DFT results

vdW-DF2 run on AlCdInO₄ (Imma), point defect Ga_Cd, 1 in 4 (remark: doubtful: it includes the strain energy of another functional's geometry) finished: substitution energy E_sub = 0.28 eV
r²SCAN run on L10 IrV (P4/mmm), (110) surface, 7.7 Å film finished: D(E) averaged from about 0.2 eV below to about 0.2 eV above E_F = 1.263 states/eV per atom